| Formula | Symmetry | Case | Theory | Remark | Result |
|---|---|---|---|---|---|
| Ca₃Ag₃SbP₂ | P-6, no. 174 | at the lattice parameters of Ca₃Ag₃AsP₂ | PBEsol | - | lowest optical phonon at the zone centre (negative if imaginary) 75.23 cm⁻¹ |
| C₇H₈Cl₂O₄ | C2, no. 5 | under 2 GPa pressure | r2SCAN0 | - | calculated band gap 6.30 eV |
| PbGe₇SeTe₇ | Cm, no. 8 | -3% uniaxial deformation along [100] | r2SCAN | - | lattice constant a 14.70 Å; mean distance to the nearest neighbour 2.782 Å |
| MgCl2 | - | sheet, +0.5% biaxial strain in its plane | HSE12s | without LO-TO splitting | highest zone-center phonon frequency 398 cm⁻¹ |
| Ga5Au2SnSb | Imm2 | - | PET-OMat-S (machine-learned potential) | - | lowest optical phonon at the zone centre (negative if imaginary) 20.36 cm⁻¹ |
| ordered AlP₀.₈Sb₀.₂ | R3m, no. 160 | -0.75% uniaxial deformation along [0001] | HSE06 | - | calculated smallest direct gap 1.444 eV; energy relative to the unstrained cell 0.612 meV/atom; uniaxial stress, positive in tension -1.118 GPa |
| Fe2Pt | P-3m1 | at 5 GPa | HSE06 | - | density of states within about 0.2 eV of the Fermi level 0.380 states/eV per atom; spin polarisation near the Fermi level -37.33 %; largest spin moment on one atom 3.461 μB |
| hexachlorobenzene (C₆Cl₆) | - | - | rVV10 | - | volume 17.9 Å³ per atom |